Calculated properties

We ran DFT-r2SCAN on ScAsO₄ in P2₁/c and found that its mean distance from the As site to its 6 nearest neighbours is 1.852 Å.